Calculated properties

Task: estimate the DFT-r2SCAN result for substitutional N at the O site in amorphous InGaZnO₄ (on O site, pre-defect bond distances 1.91 Å to Ga and 2.14/2.26/2.33 Å to In) (remark: a learned potential made the glass; not checked against measurements, and a related check on crystals missed; the RPA puts such levels lower in energy; one site in one model).
Answer: (1+/1-) defect level below the bottom of the conduction band 0.99 eV